Within PBE+D3(BJ), YTaBr4Cl4 [P2] is found to have an YTaCl8–YTaBr8 mixing energy (P2 endmembers as reference) of 0.977 meV per atom.